ωB97M-V/SMD//B3LYP-D4 run on aqueous-phase reaction between HCl and Ge(OH)(OGeH3)3 forming GeH3(OH) and GeCl(OH)(OGeH3)2, undissociated species, c = 1 mol/L, pure H2O as implicit solvent only (remark: checked against only a few measurements) finished: Gibbs energy of reaction at 25 °C = -31.8 kJ/mol, electronic energy of reaction = -28.7 kJ/mol
DLPNO-CCSD(T)/CBS//B3LYP-D4 plus ωB97M-V/SMD solvation run on aqueous-phase reaction between H2O2 and Zr(OH)3(OZrF2(OH)) producing ZrF2(OH)(OOH) and Zr(OH)4, undissociated species, c = 1 mol/L, pure H2O as implicit solvent only (remark: checked against only a few measurements) finished: Gibbs energy of reaction at 25 °C = 5.5 kJ/mol
PBE0-D3(BJ)/SMD//B3LYP-D4 run on aqueous-phase reaction between H2O2 and Sn(OH)3(OSnF(OH)2) producing SnF(OH)2(OOH) and Sn(OH)4, undissociated species, c = 1 mol/L, pure H2O as implicit solvent only (remark: checked against only a few measurements) finished: Gibbs energy of reaction at 25 °C = 18.0 kJ/mol
DLPNO-CCSD(T)/CBS//B3LYP-D4 plus ωB97M-V/SMD solvation run on the aqueous reaction CH3C(O)OOH + SiH2(CH3)2 → CH3COOH + SiH(OH)(CH3)2, undissociated molecules at 1 mol/L in pure water, no explicit solvent (remark: checked against only a few measurements) finished: Gibbs energy of reaction at 25 °C = -442.4 kJ/mol
LC-ωPBE-D3(BJ)/SMD//B3LYP-D4 run on reaction in water with reactants H3PO4 and Sn(OH)3(OSnF3) and products SnF3(OP(O)(OH)2) and Sn(OH)4, undissociated species, c = 1 mol/L, pure H2O as implicit solvent only (remark: checked against only a few measurements) finished: Gibbs energy of reaction at 25 °C = 8.9 kJ/mol
r2SCAN-D4/SMD//B3LYP-D4 run on aqueous reaction HF + H4F2N2Si2 (SMILES F[Si]1(F)N[SiH2]N1) → SiF3(NHSiH2NH2), undissociated species, c = 1 mol/L, pure H2O as implicit solvent only (remark: checked against only a few measurements; the continuum hydrates HF too weakly) finished: Gibbs energy of reaction at 25 °C = -130.4 kJ/mol
ωB97M-V/C-PCM//B3LYP-D4 run on aqueous reaction H15FSi10 (SMILES F[SiH]1[SiH]2[SiH2][SiH]3[SiH2][SiH]([SiH2]2)[SiH2][SiH]1[SiH2]3) + S(O)2(OH)(OOH) → H15FOSi10 (SMILES F[SiH]1O[SiH]2[SiH2][SiH]3[SiH2][SiH]([SiH2]2)[SiH2][SiH]1[SiH2]3) + H2SO4, undissociated species, c = 1 mol/L, pure H2O as implicit solvent only (remark: checked against only a few measurements) finished: Gibbs energy of reaction at 25 °C = -523.6 kJ/mol
DLPNO-CCSD(T)/CBS//B3LYP-D4 plus ωB97M-V/SMD solvation run on the aqueous reaction SiF3(N(CH3)2) + H2O → CH3(NHCH3) + SiF3(OH), undissociated molecules at 1 mol/L in pure water, no explicit solvent (remark: checked against only a few measurements) finished: Gibbs energy of reaction at 25 °C = -49.2 kJ/mol
PBE0-D3(BJ)/SMD//B3LYP-D4 run on aqueous-phase reaction between HF and Si(OH)3(Si(GeH3)3) producing SiF(OH)3 and SiH(GeH3)3, undissociated species, c = 1 mol/L, pure H2O as implicit solvent only (remark: checked against only a few measurements; the continuum hydrates HF too weakly) finished: Gibbs energy of reaction at 25 °C = -127.8 kJ/mol
LC-ωPBE-D3(BJ)/SMD//B3LYP-D4 run on aqueous-phase reaction between HCl and Sn(OH)3(OSnF(OH)2) producing SnFCl(OH)2 and Sn(OH)4, undissociated species, c = 1 mol/L, pure H2O as implicit solvent only (remark: checked against only a few measurements) finished: Gibbs energy of reaction at 25 °C = -56.6 kJ/mol
ωB97M-V/C-PCM//B3LYP-D4 run on aqueous-phase reaction between H2O2 and SiH2(OH)(SiH3) forming H2O and SiH(OH)2(SiH3), undissociated species, c = 1 mol/L, pure H2O as implicit solvent only (remark: checked against only a few measurements) finished: Gibbs energy of reaction at 25 °C = -433.5 kJ/mol
LC-ωPBE-D3(BJ)/SMD//B3LYP-D4 run on the aqueous reaction H2O + SiF(OH)2(GeH3) → SiF(OH)3 + GeH4, undissociated molecules at 1 mol/L in pure water, no explicit solvent (remark: checked against only a few measurements) finished: Gibbs energy of reaction at 25 °C = -101.3 kJ/mol